According to harmonic transition-state theory on rev-vdW-DF2, the reaction IrO* → Ir* + O* on Ir(100) (remark: this method missed its lab check on barriers; a much lower path may exist) has a 200 °C forward rate constant, log10(k/s⁻¹) of -4.9, a 300 °C forward rate constant, log10(k/s⁻¹) of -1.8, a 400 °C forward rate constant, log10(k/s⁻¹) of 0.4 and a log10 of the backward rate constant in site⁻¹ s⁻¹ at 300 °C and unit coverages of 6.3.

At the harmonic transition-state theory on r2SCAN+rVV10//rev-vdW-DF2 level, the reaction Ru(cymene)(chd)* → Ru(chd)* + cymene* on Ru(0001) precovered with 3.8 NH per nm² (1.59 nm² cell, chd: 1,3-cyclohexadiene, cymene: p-cymene) (remark: the same calculation in rev-vdW-DF2 missed its lab check on clean surfaces' barriers; DFT didn't follow the whole path; the saddle is mainly another motion than the bond's breaking; may be too fast, as any rise to the separated fragments isn't counted) shows a 200 °C forward rate constant, log10(k/s⁻¹) of 4.4, a 300 °C forward rate constant, log10(k/s⁻¹) of 5.8 and a 400 °C forward rate constant, log10(k/s⁻¹) of 6.8.